{"formula": "Zr2CBi", "sg": "R-3m", "xc": "r2SCAN", "number of electrons in occupied 4d states per Zr atom": 3.0, "number of electrons in occupied 2p states per C atom": 3.3, "mean energy of the filled carbon 2p states measured from the Fermi level [eV]": -3.56, "number of electrons in occupied 6s states per Bi atom": 1.7, "mean energy of the filled bismuth 6s states measured from the Fermi level [eV]": -11.61, "number of electrons in occupied 6p states per Bi atom": 3.5}
{"formula": "Pd2ZrSc", "sg": "Fm-3m", "xc": "r2SCAN", "number of electrons in occupied 3d states per Sc atom": 1.7, "mean energy of the filled scandium 3d states measured from the Fermi level [eV]": -2.53, "number of electrons in occupied 4d states per Zr atom": 3.0, "mean energy of the filled zirconium 4d states measured from the Fermi level [eV]": -2.50, "number of electrons in occupied 4d states per Pd atom": 9.2, "mean energy of the filled palladium 4d states measured from the Fermi level [eV]": -3.84}
{"formula": "La2CuSi3", "sg": "Imm2", "xc": "r2SCAN", "number of electrons in occupied 3p states per Si atom": 2.9, "mean energy of the filled silicon 3p states measured from the Fermi level [eV]": -3.03}
{"formula": "Ni3Fe2VP6O24", "sg": "R3", "xc": "r²SCAN+U", "number of electrons in occupied 3p states per P atom": 1.0, "mean energy of the filled phosphorus 3p states measured from the Fermi level [eV]": -5.62, "number of electrons in occupied 2p states per O atom": 5.0, "mean energy of the filled oxygen 2p states measured from the Fermi level [eV]": -3.57}
{"formula": "HgAuCs2Cl", "sg": "P4/nmm", "xc": "r²SCAN+rVV10", "number of electrons in occupied 3p states per Cl atom": 5.8, "centroid of the occupied Cl 3p PDOS (E_VBM = 0) [eV]": -4.17}
{"formula": "(NH4)2Ni(H2P2O7)2·2H2O", "sg": "P-1", "xc": "r²SCAN+U+rVV10", "number of electrons in occupied 3p states per P atom": 1.1, "centroid of the occupied P 3p PDOS (E_VBM = 0) [eV]": -5.69, "number of electrons in occupied 2p states per O atom": 5.0, "centroid of the occupied O 2p PDOS (E_VBM = 0) [eV]": -3.36}
{"formula": "Al7Au2Y3", "sg": "R-3m", "xc": "r2SCAN", "number of electrons in occupied 4d states per Y atom": 2.2, "mean energy of the filled yttrium 4d states measured from the Fermi level [eV]": -2.01, "number of electrons in occupied 5d states per Au atom": 9.6, "mean energy of the filled gold 5d states measured from the Fermi level [eV]": -5.80, "number of electrons in occupied 3p states per Al atom": 2.3, "mean energy of the filled aluminum 3p states measured from the Fermi level [eV]": -3.45}
{"formula": "GaZnHf2", "sg": "P4/mmm", "xc": "r2SCAN", "number of electrons in occupied 4p states per Ga atom": 2.6, "mean energy of the filled gallium 4p states measured from the Fermi level [eV]": -2.96}
{"formula": "Fe2MnF8", "sg": "I-42m", "xc": "r²SCAN+U", "number of electrons in occupied 3d states per Mn atom": 5.1, "centroid of the occupied Mn 3d PDOS (E_VBM = 0) [eV]": -1.19, "number of electrons in occupied 3d states per Fe atom": 5.5, "centroid of the occupied Fe 3d PDOS (E_VBM = 0) [eV]": -6.31, "number of electrons in occupied 2p states per F atom": 5.7, "centroid of the occupied F 2p PDOS (E_VBM = 0) [eV]": -3.60}
{"formula": "C8H5Cl2NO", "sg": "P21/c", "xc": "r²SCAN+rVV10", "number of electrons in occupied 2p states per N atom": 3.6, "centroid of the occupied N 2p PDOS (E_VBM = 0) [eV]": -6.15, "number of electrons in occupied 3p states per Cl atom": 5.0, "centroid of the occupied Cl 3p PDOS (E_VBM = 0) [eV]": -3.27}
{"formula": "Zr4GeTe5", "sg": "C2/m", "xc": "r²SCAN+rVV10", "number of electrons in occupied 5s states per Te atom": 1.8, "mean energy of the filled tellurium 5s states measured from the Fermi level [eV]": -11.38, "number of electrons in occupied 5p states per Te atom": 4.4, "mean energy of the filled tellurium 5p states measured from the Fermi level [eV]": -2.99}
{"formula": "Co4SrGe6", "sg": "I-42m", "xc": "r2SCAN", "number of electrons in occupied 3d states per Co atom": 8.0, "mean energy of the filled cobalt 3d states measured from the Fermi level [eV]": -2.07, "number of electrons in occupied 4s states per Ge atom": 1.5, "mean energy of the filled germanium 4s states measured from the Fermi level [eV]": -8.97, "number of electrons in occupied 4p states per Ge atom": 2.8, "mean energy of the filled germanium 4p states measured from the Fermi level [eV]": -3.73}
{"formula": "FeCuRb2Se4", "sg": "Fddd", "xc": "r²SCAN+rVV10", "number of electrons in occupied 4p states per Rb atom": 6.0, "mean energy of the filled rubidium 4p states measured from the Fermi level [eV]": -10.73, "number of electrons in occupied 3d states per Cu atom": 9.6, "mean energy of the filled copper 3d states measured from the Fermi level [eV]": -2.68, "number of electrons in occupied 3d states per Fe atom": 6.4, "mean energy of the filled iron 3d states measured from the Fermi level [eV]": -3.63}
{"formula": "Au2BaTe2", "sg": "I41/amd", "xc": "r²SCAN+rVV10", "number of electrons in occupied 5p states per Te atom": 4.9, "centroid of the occupied Te 5p PDOS (E_VBM = 0) [eV]": -2.22}
{"formula": "Sr2Pd4ZnSb3", "sg": "P-4m2", "xc": "r2SCAN", "number of electrons in occupied 4d states per Pd atom": 9.5, "mean energy of the filled palladium 4d states measured from the Fermi level [eV]": -3.32, "number of electrons in occupied 3d states per Zn atom": 10, "mean energy of the filled zinc 3d states measured from the Fermi level [eV]": -7.53, "number of electrons in occupied 5s states per Sb atom": 1.6, "mean energy of the filled antimony 5s states measured from the Fermi level [eV]": -9.89}
{"formula": "Li12Na3CsGe4O16", "sg": "I4/m", "xc": "r2SCAN", "number of electrons in occupied 2p states per O atom": 5.2, "centroid of the occupied O 2p PDOS (E_VBM = 0) [eV]": -1.45}
{"formula": "scotlandite (PbSO3)", "xc": "r2SCAN", "number of electrons in occupied 6s states per Pb atom": 2.0, "centroid of the occupied Pb 6s PDOS (E_VBM = 0) [eV]": -5.97, "number of electrons in occupied 6p states per Pb atom": 0.9, "centroid of the occupied Pb 6p PDOS (E_VBM = 0) [eV]": -4.07, "number of electrons in occupied 3p states per S atom": 2.1, "centroid of the occupied S 3p PDOS (E_VBM = 0) [eV]": -5.68}
{"formula": "CaNi2PaO6", "sg": "P21", "xc": "r²SCAN+U", "number of electrons in occupied 2p states per O atom": 4.9, "centroid of the occupied O 2p PDOS (E_VBM = 0) [eV]": -2.61}
{"formula": "Sc4Ca2P3O2", "sg": "I4/mmm", "xc": "r2SCAN", "number of electrons in occupied 3d states per Sc atom": 1.8, "mean energy of the filled scandium 3d states measured from the Fermi level [eV]": -3.37, "number of electrons in occupied 3p states per P atom": 4.4, "mean energy of the filled phosphorus 3p states measured from the Fermi level [eV]": -3.63, "number of electrons in occupied 2p states per O atom": 5.0, "mean energy of the filled oxygen 2p states measured from the Fermi level [eV]": -6.46}
{"formula": "Ni14CrV", "sg": "P4/mmm", "xc": "r2SCAN", "number of electrons in occupied 3d states per V atom": 3.9, "mean energy of the filled vanadium 3d states measured from the Fermi level [eV]": -2.83, "number of electrons in occupied 3d states per Cr atom": 5.1, "mean energy of the filled chromium 3d states measured from the Fermi level [eV]": -2.30, "number of electrons in occupied 3d states per Ni atom": 8.8, "mean energy of the filled nickel 3d states measured from the Fermi level [eV]": -2.26}
{"formula": "CrVSe3", "sg": "R-3", "xc": "r2SCAN", "number of electrons in occupied 3d states per Cr atom": 4.8, "mean energy of the filled chromium 3d states measured from the Fermi level [eV]": -2.46, "number of electrons in occupied 3d states per V atom": 3.7, "mean energy of the filled vanadium 3d states measured from the Fermi level [eV]": -1.88, "number of electrons in occupied 4p states per Se atom": 4.6, "mean energy of the filled selenium 4p states measured from the Fermi level [eV]": -3.20}
{"formula": "Ca2InSbP", "sg": "P21/m", "xc": "r²SCAN+rVV10", "number of electrons in occupied 5s states per In atom": 1.2, "mean energy of the filled indium 5s states measured from the Fermi level [eV]": -6.11, "number of electrons in occupied 5p states per In atom": 2.1, "number of electrons in occupied 5s states per Sb atom": 1.8, "mean energy of the filled antimony 5s states measured from the Fermi level [eV]": -9.27, "number of electrons in occupied 5p states per Sb atom": 4.0}
{"formula": "AuI", "sg": "P42/ncm", "xc": "r²SCAN+rVV10", "number of electrons in occupied 5d states per Au atom": 9.7, "centroid of the occupied Au 5d PDOS (E_VBM = 0) [eV]": -3.54, "number of electrons in occupied 5p states per I atom": 5.2, "centroid of the occupied I 5p PDOS (E_VBM = 0) [eV]": -3.01}
{"formula": "Cu3V4Sc2C3", "sg": "C2/c", "xc": "r2SCAN", "number of electrons in occupied 2p states per C atom": 3.3, "mean energy of the filled carbon 2p states measured from the Fermi level [eV]": -3.97}
{"formula": "Ta2SrBa3O9", "sg": "P63/m", "xc": "r2SCAN", "number of electrons in occupied 5p states per Ba atom": 5.9, "centroid of the occupied Ba 5p PDOS (E_VBM = 0) [eV]": -10.68, "number of electrons in occupied 5d states per Ta atom": 2.4, "centroid of the occupied Ta 5d PDOS (E_VBM = 0) [eV]": -3.03, "number of electrons in occupied 2p states per O atom": 5.1, "centroid of the occupied O 2p PDOS (E_VBM = 0) [eV]": -1.66}
{"formula": "Cr3FeLi4O8", "sg": "C2/m", "xc": "r²SCAN+U", "number of electrons in occupied 3d states per Fe atom": 5.7, "centroid of the occupied Fe 3d PDOS (E_VBM = 0) [eV]": -6.16, "number of electrons in occupied 3d states per Cr atom": 4.1, "centroid of the occupied Cr 3d PDOS (E_VBM = 0) [eV]": -2.28, "number of electrons in occupied 2p states per O atom": 5.1, "centroid of the occupied O 2p PDOS (E_VBM = 0) [eV]": -3.47}
{"formula": "Sc6CuAg5", "sg": "Immm", "xc": "r2SCAN", "number of electrons in occupied 3d states per Sc atom": 1.9, "mean energy of the filled scandium 3d states measured from the Fermi level [eV]": -1.76, "number of electrons in occupied 3d states per Cu atom": 9.7, "mean energy of the filled copper 3d states measured from the Fermi level [eV]": -3.19, "number of electrons in occupied 4d states per Ag atom": 9.7, "mean energy of the filled silver 4d states measured from the Fermi level [eV]": -5.40}
{"formula": "Sn3GaNi4Y2", "sg": "P-4m2", "xc": "r2SCAN", "number of electrons in occupied 4p states per Ga atom": 2.4, "mean energy of the filled gallium 4p states measured from the Fermi level [eV]": -3.26, "number of electrons in occupied 5s states per Sn atom": 1.4, "mean energy of the filled tin 5s states measured from the Fermi level [eV]": -8.02, "number of electrons in occupied 5p states per Sn atom": 3.0, "mean energy of the filled tin 5p states measured from the Fermi level [eV]": -3.15}
{"formula": "rhombohedral GaLaO3", "sg": "R-3c", "xc": "r2SCAN", "number of electrons in occupied 5d states per La atom": 1.1, "centroid of the occupied La 5d PDOS (E_VBM = 0) [eV]": -2.22, "number of electrons in occupied 4f states per La atom": 0.2, "centroid of the occupied La 4f PDOS (E_VBM = 0) [eV]": -1.47, "number of electrons in occupied 4s states per Ga atom": 0.5, "centroid of the occupied Ga 4s PDOS (E_VBM = 0) [eV]": -5.80}
{"formula": "CeTl3Se3", "sg": "P21/m", "xc": "r²SCAN+rVV10", "number of electrons in occupied 6s states per Tl atom": 1.8, "centroid of the occupied Tl 6s PDOS (E_VBM = 0) [eV]": -5.61, "number of electrons in occupied 6p states per Tl atom": 1.0, "number of electrons in occupied 5d states per Ce atom": 1.8, "number of electrons in occupied 4f states per Ce atom": 1.2, "centroid of the occupied Ce 4f PDOS (E_VBM = 0) [eV]": -0.25}
{"formula": "Sr5Ge3F", "sg": "I4/mcm", "xc": "r2SCAN", "number of electrons in occupied 4s states per Ge atom": 1.7, "mean energy of the filled germanium 4s states measured from the Fermi level [eV]": -7.35, "number of electrons in occupied 4p states per Ge atom": 4.0, "mean energy of the filled germanium 4p states measured from the Fermi level [eV]": -1.11, "number of electrons in occupied 2p states per F atom": 5.8, "mean energy of the filled fluorine 2p states measured from the Fermi level [eV]": -6.97}
{"formula": "YLuO3", "sg": "P63/mmc", "xc": "r2SCAN", "number of electrons in occupied 5d states per Lu atom": 1.3, "centroid of the occupied Lu 5d PDOS (E_VBM = 0) [eV]": -2.91, "number of electrons in occupied 4f states per Lu atom": 14, "centroid of the occupied Lu 4f PDOS (E_VBM = 0) [eV]": -1.79, "number of electrons in occupied 4d states per Y atom": 1.1, "centroid of the occupied Y 4d PDOS (E_VBM = 0) [eV]": -2.34}